Computed values

crystal  space group  system  functional  result
Al4Fe2Mn  R-3m  at 5 GPa  TASK  DOS near EF (about ±0.4 eV) 0.530 states/eV per atom; maximum atom-resolved spin moment 3.633 μB
In3S4  Cmmm  -  r2SCAN  maximum first-shell S–neighbour separation r_max 2.733 Å